According to GFN1-xTB (tight binding), palladium on the niobium site in niobium monosulfide (P3m1, No. 156) (site fraction 1/18) (remark: doubtful: it relaxed to a cell whose proportions differ from the given one's by over 8%) has an electronic density of states near the Fermi level (within about 0.4 eV) of 1.432 states/eV per atom. According to DFT-PBEsol, arsenic on the niobium site in cubic double perovskite strontium aluminum niobate (site fraction 1/4) has a ΔE_sub of 5.54 eV. At the rMS-RPBEl level, a neutral vacancy on the niobium sublattice (site 2 of 5) in Ta3Nb5P8 (tantalum niobium phosphide) (Cm, No. 8) (periodic cell with 32 atoms) shows an electronic density of states near the Fermi level (within about 0.4 eV) of 0.380 states/eV per atom. According to PET-MAD-S 1.6 (machine-learned potential), Al substituting for Ga in Sc4Rh2PtGa (R-3m) (1 in 4) has a ΔE_sub of 0.31 eV. At the HSE12s level, Ag substituting for Ir in IrIn6 (P4/mmm) (1 in 4) shows an electronic density of states near the Fermi level (within about 0.4 eV) of 0.424 states/eV per atom. At the DFT (LDA) level, BaSrCu2Si2 (barium strontium copper silicide) (P-3m1, No. 164) (remark: doubtful: it includes the strain energy of another functional's geometry) shows a ΔH_f of -0.31 eV/atom. At the DFT (LDA) level, NbMo4 intermetallic (I4/m, No. 87) shows an electronic density of states near the Fermi level (within about 0.2 eV) of 0.542 states/eV per atom. At the optPBE-vdW level, a sheet of NiO2 (P63mc) (2 layers) shows an ionization energy of 8.35 eV. At the DFT-PBEsol level, CoNiAgSb4 (C2/m) shows an electronic density of states near the Fermi level (within about 0.4 eV) of 0.536 states/eV per atom and an E_mix (ref. Co2AgSb4 and Ni2AgSb4, both R-3m) of 11.38 meV atom⁻¹. At the r2SCAN+D3(BJ) level, a neutral vacancy on the indium sublattice in indium arsenate (Cmcm, No. 63) (36-atom supercell, referenced to the pure elements) (remark: doubtful: it includes the strain energy of another functional's geometry) shows an energy of formation of 10.07 eV. According to DFT-PBEsol, zirconium on the hafnium site (13-fold site) in Hf3Pd4Ge2Si2 (C2/m, No. 12) (site fraction 1/9) has a ΔE_sub of -0.27 eV. According to DFT-r2SCAN, a (10-10) slab of La3PdGa3Ge2 (lanthanum palladium gallium germanide) (P-62m, No. 189) (18.8 Å thin film) has a surface energy σ of 0.84 J/m2.